{"compound": "gas-phase reaction Ni(CO)3(py) → Ni(CO)2(py) + CO", "system": "py: pyridine", "method": "a collision-limit estimate on r2SCAN-D4//PBE0-D3(BJ)", "remark": "not checked against measurements", "log10 of the upper-bound first-order rate constant (s⁻¹) in the high-pressure limit at 200 °C": 2.5, "log10 of the upper-bound first-order rate constant (s⁻¹) in the high-pressure limit at 300 °C": 5.1, "log10 of the upper-bound first-order rate constant (s⁻¹) in the high-pressure limit at 400 °C": 6.8}
{"compound": "gas-phase reaction [Al(SiH3)3]2 → 2 Al(SiH3)3", "method": "a collision-limit estimate on CCSD(T)//PBE0-D3(BJ)", "remark": "not checked against measurements", "log10 of the upper-bound first-order rate constant (s⁻¹) in the high-pressure limit at 200 °C": 10.4, "log10 of the upper-bound first-order rate constant (s⁻¹) in the high-pressure limit at 300 °C": 12.3}
{"compound": "gas-phase reaction ScCl3(NH3) → ScCl3 + NH3", "method": "a collision-limit estimate on ωB97M-V//PBE0-D3(BJ)", "remark": "not checked against measurements", "log10 of the upper-bound first-order rate constant (s⁻¹) in the high-pressure limit at 200 °C": 0.2, "log10 of the upper-bound first-order rate constant (s⁻¹) in the high-pressure limit at 300 °C": 3.1, "log10 of the upper-bound first-order rate constant (s⁻¹) in the high-pressure limit at 400 °C": 5.1}
{"compound": "gas-phase reaction Ta(SiH3)F4 → TaF4 + SiH3", "method": "a collision-limit estimate on ωB97M-V//PBE0-D3(BJ)", "remark": "not checked against measurements", "log10 of the upper-bound first-order rate constant (s⁻¹) in the high-pressure limit at 200 °C": -6.3, "log10 of the upper-bound first-order rate constant (s⁻¹) in the high-pressure limit at 300 °C": -2.0, "log10 of the upper-bound first-order rate constant (s⁻¹) in the high-pressure limit at 400 °C": 1.0}